First-principles data

With r²SCAN+U, we obtain for FeSrLiF6 (space group P21/c) a formation enthalpy of -3.3 eV atom⁻¹.

Calculations on NaMn4P3 (space group I4mm) with r2SCAN yield a formation enthalpy of -0.6 eV atom⁻¹.